{"compound": "LiAg3Cl4", "space_group": "I-42m", "system": "S substituting for Cl, 6.25% S", "method": "r²SCAN", "remark": "doubtful", "total spin magnetic moment of the cell [Bohr magnetons]": 1, "largest on-site spin moment [Bohr magnetons]": 0.293}